Calculated properties

Crystal  Space group  Case  experimental value  Functional  Remark  Result
Sc3Zr  C2/m, No. 12  neutral nitrogen interstitial (N_i), 32-atom cell, Sc-rich growth conditions  -  OFR2  doubtful: it includes the strain energy of another functional's geometry  ΔEf -4.0 eV
Ag2CdGeSeTe3  Ama2, No. 40  -  -  vdW-DF-cx  doubtful: it includes the strain energy of another functional's geometry  E_f -0.1 eV/atom
CuPt7  Fm-3m, No. 225  substitutional antimony on the copper site (Sb_Cu), substitution level 1/4  -  OFR2  doubtful: it includes the strain energy of another functional's geometry  substitution energy E_sub -0.3 eV
(010) hafnium dioxide surface  C2/m, No. 12  d_slab = 11.8 Å  HfO2 (phase not stated): electron affinity = 2.7 eV  WC  -  CBM depth below vacuum 2.5 eV